crystal & case & method & remark & result \\
\hline
commensurately strained Al0.25Ga0.75N on (0001) GaN & interstitial H (charge -1; 4.8 Å into the Al0.25Ga0.75N from the interface at the Ga face (0001) of GaN; nearest its centre are H at 0.0 Å, Al at 1.8 Å and Ga at 1.8 Å) in a stack & PBEsol on HSE06 geometries & atoms' shifts narrowly missed their lab check; one small model of the interface; the alloy is an ordered stand-in & initial-state Al 2p XPS shift produced by the defect at a single atomic site 1.8 Å from its center -0.52 eV; initial-state ΔBE(Ga 2p) due to the defect (avg. of 2 atoms, 1.8 Å from defect center) -0.69 eV; defect-induced ΔE_B(N 1s) (initial state, averaged over 2 atoms 2.3 Å from the defect center, lower of 2 distinct values there) -0.69 eV; change in N 1s binding energy on introducing the defect (initial-state model, 3-atom average for the higher-valued of 2 kinds of site 2.3 Å from the defect centre) -0.47 eV; initial-state N 1s XPS shift produced by the defect at a single atomic site 2.4 Å from its center -0.70 eV; initial-state ΔBE(Ga 2p) due to the defect (avg. of 2 atoms, 2.6 Å from defect center) -0.33 eV \\
TiN(001)/a-Al2O3/TiN(001) MIM structure with 5.2 added oxygen atoms per nm² & O vacancy (1.9 Å into the amorphous Al2O3 from the electrode's outer plane; nearest its centre are Ti at 2.2 Å, Al at 2.3 Å and O at 2.5 Å) in a stack & PBEsol on r2SCAN geometries & atoms' shifts narrowly missed their lab check; one small model of the interface; the stack has a lower, rebuilt form & initial-state Al 2p XPS shift produced by the defect at a single atomic site 2.8 Å from its center 0.50 eV; initial-state N 1s XPS shift produced by the defect at a single atomic site 2.9 Å from its center 0.16 eV; initial-state N 1s XPS shift produced by the defect at a single atomic site 3.0 Å from its center 0.15 eV; initial-state O 1s XPS shift produced by the defect at a single atomic site 3.0 Å from its center 0.08 eV; initial-state O 1s XPS shift produced by the defect at a single atomic site 3.1 Å from its center 0.32 eV; initial-state N 1s XPS shift produced by the defect at a single atomic site 3.1 Å from its center 0.07 eV \\
amorphous Al2O3/amorphous SiO2 heterostructure & O vacancy with added H (charge +1; 0.3 Å into the amorphous Al2O3 from the interface; nearest its centre are H at 0.0 Å, Si at 1.5 Å and O at 2.5 Å) in a stack & PBEsol on HSE06 geometries & atoms' shifts narrowly missed their lab check; one small model of the interface; includes a wider rearrangement of the stack & initial-state Al 2p XPS shift produced by the defect at a single atomic site 2.9 Å from its center 1.32 eV; initial-state Si 2p XPS shift produced by the defect at a single atomic site 3.0 Å from its center 0.39 eV; initial-state O 1s XPS shift produced by the defect at a single atomic site 3.0 Å from its center 0.26 eV; initial-state Al 2p XPS shift produced by the defect at a single atomic site 3.4 Å from its center 0.42 eV; initial-state O 1s XPS shift produced by the defect at a single atomic site 3.4 Å from its center 1.43 eV; initial-state Al 2p XPS shift produced by the defect at a single atomic site 3.6 Å from its center 0.30 eV \\
amorphous Al2O3/amorphous InGaZnO4 heterostructure & O vacancy (charge 0; 5.1 Å into the amorphous Al2O3 from the interface; nearest its centre are Al at 1.5 Å, Al at 2.0 Å and Al at 2.1 Å) in a stack & PBEsol on HSE06 geometries & atoms' shifts narrowly missed their lab check; one small model of the interface & initial-state Al 2p XPS shift produced by the defect at a single atomic site 1.5 Å from its center -0.06 eV; initial-state Al 2p XPS shift produced by the defect at a single atomic site 2.0 Å from its center 0.22 eV; initial-state Al 2p core-level shift (CLS) in binding energy due to the defect for a single atom at 2.1 Å from its centre (lower in value of 2 inequivalent sites there) 0.06 eV; initial-state ΔBE(Al 2p) due to the defect (single atom, higher ΔBE of 2 site types 2.1 Å from defect center) 0.17 eV; initial-state O 1s XPS shift produced by the defect at a single atomic site 2.4 Å from its center 0.39 eV; initial-state O 1s XPS shift produced by the defect at a single atomic site 2.5 Å from its center 0.39 eV \\
Mo(110)–amorphous Al2O3–Mo(110) junction with O added at an areal density of 6.2 nm⁻² & O vacancy (3.9 Å into the amorphous Al2O3 from the electrode's outer plane; nearest its centre are O at 1.7 Å, Al at 2.1 Å and Al at 2.1 Å) in a stack & PBEsol on r2SCAN geometries & atoms' shifts narrowly missed their lab check; one small model of the interface; the stack has a lower, rebuilt form; includes a wider rearrangement of the stack & initial-state Al 2p XPS shift produced by the defect at a single atomic site 3.1 Å from its center 0.06 eV; initial-state O 1s core-level shift (CLS) in binding energy due to the defect for a single atom at 3.3 Å from its centre (lower in value of 2 inequivalent sites there) 0.26 eV; initial-state ΔBE(O 1s) due to the defect (single atom, higher ΔBE of 2 site types 3.3 Å from defect center) 0.36 eV; initial-state Al 2p XPS shift produced by the defect at a single atomic site 3.4 Å from its center 0.28 eV; initial-state O 1s XPS shift produced by the defect at a single atomic site 3.4 Å from its center 0.13 eV \\
Al2O3 layer on the (0001) surface of Al0.25Ga0.75N & O vacancy (charge +2; 4.8 Å into the amorphous Al2O3 from the interface at the Ga face (0001) of Al0.25Ga0.75N; nearest its centre are Al at 2.1 Å, O at 2.5 Å and O at 2.7 Å) in a stack & PBEsol on HSE06 geometries & atoms' shifts narrowly missed their lab check; one small model of the interface; the glass has partly ordered; includes a wider rearrangement of the stack & initial-state Al 2p XPS shift produced by the defect at a single atomic site 2.1 Å from its center 1.71 eV; initial-state O 1s XPS shift produced by the defect at a single atomic site 2.5 Å from its center 0.58 eV; initial-state O 1s XPS shift produced by the defect at a single atomic site 2.7 Å from its center 1.33 eV; initial-state O 1s core-level shift (CLS) in binding energy due to the defect for a single atom at 2.8 Å from its centre (lower in value of 2 inequivalent sites there) 0.69 eV; initial-state ΔBE(O 1s) due to the defect (single atom, higher ΔBE of 2 site types 2.8 Å from defect center) 0.98 eV; initial-state Al 2p core-level shift (CLS) in binding energy due to the defect for a single atom at 2.9 Å from its centre (lower in value of 2 inequivalent sites there) 0.25 eV \\
amorphous ZrO2/amorphous Al2O3 heterostructure & interstitial H (charge -1; 2.0 Å into the amorphous Al2O3 from the interface; nearest its centre are H at 0.0 Å, Al at 1.6 Å and Al at 2.0 Å) in a stack & PBEsol on HSE06 geometries & atoms' shifts narrowly missed their lab check; one small model of the interface; includes a wider rearrangement of the stack & initial-state Al 2p XPS shift produced by the defect at a single atomic site 2.7 Å from its center -0.58 eV; initial-state ΔBE(O 1s) due to the defect (avg. of 2 atoms, 2.7 Å from defect center) -0.45 eV; initial-state O 1s XPS shift produced by the defect at a single atomic site 2.9 Å from its center -0.13 eV; initial-state Al 2p XPS shift produced by the defect at a single atomic site 3.0 Å from its center -0.64 eV; initial-state O 1s XPS shift produced by the defect at a single atomic site 3.1 Å from its center -0.15 eV; initial-state Al 2p XPS shift produced by the defect at a single atomic site 3.1 Å from its center 0.01 eV \\
amorphous Al2O3/amorphous InGaZn4O7 heterostructure & O vacancy (charge 0; 5.1 Å into the amorphous Al2O3 from the interface; nearest its centre are Al at 1.4 Å, Al at 1.7 Å and Al at 1.7 Å) in a stack & PBEsol on HSE06 geometries & atoms' shifts narrowly missed their lab check; one small model of the interface & initial-state Al 2p XPS shift produced by the defect at a single atomic site 1.4 Å from its center 0.23 eV; initial-state Al 2p core-level shift (CLS) in binding energy due to the defect for a single atom at 1.7 Å from its centre (lower in value of 2 inequivalent sites there) 0.09 eV; initial-state ΔBE(Al 2p) due to the defect (single atom, higher ΔBE of 2 site types 1.7 Å from defect center) 0.39 eV; initial-state O 1s XPS shift produced by the defect at a single atomic site 2.2 Å from its center 0.55 eV; initial-state O 1s XPS shift produced by the defect at a single atomic site 2.4 Å from its center 0.53 eV; initial-state O 1s XPS shift produced by the defect at a single atomic site 2.5 Å from its center 0.08 eV \\
amorphous HfO2/amorphous Al2O3 heterostructure & O vacancy (charge 0; 1.0 Å into the amorphous Al2O3 from the interface; nearest its centre are Al at 1.5 Å, Al at 1.7 Å and Hf at 2.0 Å) in a stack & PBEsol on HSE06 geometries & atoms' shifts narrowly missed their lab check; one small model of the interface & initial-state Al 2p XPS shift produced by the defect at a single atomic site 1.5 Å from its center -0.22 eV; initial-state Al 2p XPS shift produced by the defect at a single atomic site 1.7 Å from its center -0.22 eV; initial-state Hf 4f XPS shift produced by the defect at a single atomic site 2.0 Å from its center -0.16 eV; initial-state O 1s core-level shift (CLS) in binding energy due to the defect for a single atom at 2.3 Å from its centre (lower in value of 2 inequivalent sites there) -0.35 eV; initial-state ΔBE(O 1s) due to the defect (single atom, higher ΔBE of 2 site types 2.3 Å from defect center) 0.14 eV; initial-state O 1s XPS shift produced by the defect at a single atomic site 2.5 Å from its center 0.03 eV \\